According to LAK on r²SCAN geometries, InAlP₂ (P-4m2) doped with carbon to 6.8×10²⁰ cm⁻³ (6.25% of the aluminum sites) (chemically ordered alloy, supercell of neutral dopants, lattice constants from undoped r2SCAN, m dopant site, SOC not included) (remark: not checked against measurements; another form is close in energy, and other methods may prefer it) has a calculated second-lowest minority-spin in-gap impurity band, mean energy above the VBM of 2.17 eV, a calculated energy of the bottom of the second-lowest minority-spin in-gap impurity band above the valence-band maximum of 1.97 eV, a calculated top of the second-lowest in-gap impurity band (minority spin) vs. VBM of 2.31 eV, an occupancy of the second-lowest minority-spin band of impurity states in the forbidden gap of 0.0 %, a C share of the second-lowest minority-spin impurity band in the gap of 14 % and a 2nd-lowest minority-spin in-gap IB weight on C's neighbors of 26 %.